Calculated properties

formula, space group, functional, average nearest-neighbor distance around N (CN = 2) [Å], average nearest-neighbor distance around P (CN = 2) [Å]
Al₂B₂P₃N, Pm, DFT-PBEsol, 1.598, 2.015